Calculated properties

When O_i defect in amorphous In-Ga-Zn oxide, cation ratio In:Ga:Zn = 2:3:1 (at a site where it rests at charge 0 as a peroxide ion, with O bonded to In at 2.11 Å, In at 2.17 Å, and O bonded to In at 2.12 Å, In at 2.12 Å, Fermi level at the conduction band minimum, against ½O2) is calculated with DFT-HSE06 (remark: a learned potential made the glass; not checked against measurements, and a related check on crystals missed; one site in one model; includes a lasting rearrangement of the glass), the defect formation energy, q = -2 is -1.32 eV.
We ran RPBE//rev-vdW-DF2 on Ir(100) with adsorbed cyclo-CCHCHCHCH (remark: the same calculation in rev-vdW-DF2 missed its lab check) and found that its formation energy relative to CH<sub>4</sub>(g) and H<sub>2</sub>(g) is 5.93 eV.
We ran HISS on the fluorine-on-oxygen substitutional defect in amorphous indium-gallium-zinc oxide (In:Ga:Zn molar ratio of 1:3:2) (at an O site originally bonded to Ga at 1.84 Å, Ga at 1.85 Å, Zn at 1.99 Å, Fermi level at the conduction band minimum, against ½F2 and ½O2) (remark: a learned potential made the glass; not checked against measurements; one site in one model; it settled at another place or with other bonds) and found that its defect formation energy, q = +1 is 0.40 eV.
We ran HISS on vacant N site near the boundary between Si<sub>3</sub>N<sub>4</sub> and GaN(1-100) (2.5 Å into the amorphous Si3N4 from interface 2, at a site bonded to 3 Si, Fermi level at the VBM of GaN, against N2 molecules) (remark: one site in one model; not checked against measurements) and found that its formation energy (q = +2) is -1.68 eV, its formation energy (q = +1) is -0.62 eV, its formation energy (q = 0) is 2.88 eV and its formation energy (q = -1) is 7.07 eV.
We ran optB88-vdW//rev-vdW-DF2 on CH2CH2I adsorbed on Mo(110) precovered with 1.1 PhMe per nm² (1.75 nm² cell) (remark: the same calculation in rev-vdW-DF2 missed its lab check on clean surfaces; an adsorbed state may be short-lived) and found that its E<sub>form</sub> (ref. CH<sub>4</sub>(g), HI(g), H<sub>2</sub>(g)) is 0.76 eV.
When SiF3 adsorbed on Co/Si-terminated CoSi2(110) is calculated with r2SCAN+rVV10//rev-vdW-DF2 (remark: the same calculation in rev-vdW-DF2 missed its lab check), the E<sub>form</sub> (ref. HF(g), SiH<sub>4</sub>(g), H<sub>2</sub>(g)) is -5.01 eV.
We ran HISS on near-interfacial O_i defect in an a-HfO<sub>2</sub>/a-Al<sub>2</sub>O<sub>3</sub> stack (0.9 Å into the amorphous HfO2 from interface 1, bonded to 1 Hf + 1 O at charge +2, bonded to 2 Al + 1 Hf at charge -2, Fermi level at the VBM of amorphous HfO2, against O2 molecules) (remark: one site in one model; includes a wider rearrangement of the stack; not checked against measurements) and found that its formation energy (q = +2) is -2.58 eV.
We ran rev-vdW-DF2 on cyclo[CCHCHCHCH] adsorbed on Ru/Si-terminated CsCl-type RuSi(110) precovered with 14.4 Si per nm² (0.97 nm² cell) (remark: this method missed its lab check on clean surfaces) and found that its formation energy relative to CH<sub>4</sub>(g) and H<sub>2</sub>(g) is 5.83 eV and its adsorption energy difference from the bare surface (positive if weaker) is 0.14 eV.
When adsorbed CH<sub>3</sub>CH<sub>2</sub>CH<sub>2</sub>C on Al-terminated Ni<sub>2</sub>Al<sub>3</sub>(10-11) is calculated with rev-vdW-DF2 (remark: this method missed its lab check), the formation energy relative to CH<sub>4</sub>(g) and H<sub>2</sub>(g) is 2.05 eV.
We ran optB88-vdW//rev-vdW-DF2 on HfCpCl adsorbed on Si-terminated HfSi(210) (axes b < c < a) (remark: the same calculation in rev-vdW-DF2 missed its lab check) and found that its ΔE<sub>form</sub> (ref. Hf(s), CH<sub>4</sub>(g), HCl(g), H<sub>2</sub>(g)) is 1.61 eV.
We ran r2SCAN+rVV10//rev-vdW-DF2 on CH<sub>2</sub>N on the Al/Ru-terminated (110) surface of RuAl (remark: the same calculation in rev-vdW-DF2 missed its lab check; the slab's lower magnetic state isn't used) and found that its E<sub>form</sub> (ref. CH<sub>4</sub>(g), NH<sub>3</sub>(g), H<sub>2</sub>(g)) is 0.67 eV.
We ran rev-vdW-DF2 on atomic H adsorbed on Co/Si-terminated CoSi(100) precovered with 0.6 iPr-dad per nm² (1.56 nm² cell, iPr-dad: 1,4-diisopropyl-1,4-diazabutadiene) (remark: this method missed its lab check on clean surfaces) and found that its formation energy referenced to gas-phase H<sub>2</sub> is -0.38 eV.
We ran DFT-r2SCAN on Si_Al defect near the interface between amorphous Al<sub>2</sub>O<sub>3</sub> and the amorphous InGa<sub>3</sub>Zn<sub>2</sub>O<sub>8</sub> beneath it (5.0 Å into the amorphous Al2O3 from interface 2, at a site bonded to 5 O, Fermi level at the VBM of amorphous InGa3Zn2O8, against Si and fcc Al) (remark: one site in one model; not checked against measurements) and found that its formation energy (q = +1) is -0.25 eV.
We ran RPBE//rev-vdW-DF2 on SiF3 adsorbed on Si-terminated tetragonal WSi2(112) precovered with 9.6 F per nm² (1.24 nm² cell) (remark: the same calculation in rev-vdW-DF2 missed its lab check on clean surfaces; the surface itself rearranges; the layer rearranges into a higher form than its reference, and a lower one may exist; an adsorbed state may be short-lived; may include a further rebuilding of the surface) and found that its E<sub>form</sub> (ref. HF(g), SiH<sub>4</sub>(g), H<sub>2</sub>(g)) is -2.63 eV and its adsorption energy difference from the bare surface (positive if weaker) is 1.35 eV.
When an Al vacancy near the interface of Si3N4 on the polar faces of Al0.25Ga0.75N (3.9 Å into the Al0.25Ga0.75N from interface 2, the N face, (000-1), of Al0.25Ga0.75N against Si3N4, at a site bonded to 4 N, Fermi level at the VBM of Al0.25Ga0.75N, against fcc Al) is calculated with DFT-r2SCAN (remark: one site in one model; the defect moves or rebonds away from this site; not converged with the cell's size; not checked against measurements), the formation energy (q = -3) is 13.79 eV.
We ran DFT-r2SCAN on a Si vacancy near the interface of a HfO<sub>2</sub>/SiO<sub>2</sub> stack on Si(110) (0.8 Å into the Si from interface 1, the upper (110) face of Si against SiO2, at a site bonded to 1 O + 3 Si, Fermi level at the VBM of Si, against Si) (remark: one site in one model; includes a wider rearrangement of the stack; not checked against measurements) and found that its formation energy (q = +1) is 2.44 eV, its formation energy (q = 0) is 1.84 eV and its formation energy (q = -2) is 4.13 eV.